First-principles data

Rb2KHg3F12 (P-1) by r2SCAN → me* 6.40 mₑ
CrV2O6 (P-1) by r2SCAN+U → me* 4.50 mₑ
BaPtIO6 (P312) by r2SCAN → me* 7.20 mₑ
Rb8I4Br3 (C2/m) by r2SCAN+rVV10 → me* 0.90 mₑ
CaVO3 (C2/c) by r2SCAN+U → me* 0.73 mₑ
La6RhBr10 (P-1) by r2SCAN+rVV10 → me* 9.70 mₑ
Mn2PaNbO8 (P1) by r2SCAN+U → me* 3.50 mₑ
Li4SnOsO6 (C2) by r2SCAN → me* 7.70 mₑ
CaFeCl6 (C2/c) by r2SCAN+U+rVV10 → me* 7.40 mₑ
CuRuO(AsO4) (P-1) by r2SCAN → me* 2.00 mₑ
Mn3SiS2F6 (C2) by r2SCAN+U → me* 0.62 mₑ
NaTeF6 (P312) by r2SCAN → me* 7.40 mₑ
Tl2NiI2Cl2 (Fmmm) by r2SCAN+U+rVV10 → me* 47.00 mₑ
Li2IrO3 (C2/c) by r2SCAN → me* 13.00 mₑ
PaSe4Br6 (P-1) by r2SCAN+rVV10 → me* 23.00 mₑ
MnGeO3 (Pmma) by r2SCAN+U → me* 0.35 mₑ
Cs6Br3Cl2 (C2/m) by r2SCAN+rVV10 → me* 1.60 mₑ
Mg2MnTcN4 (P2) by r2SCAN → me* 1.40 mₑ
Co2MnO6 (C2/m) by r2SCAN+U+rVV10 → me* 3.90 mₑ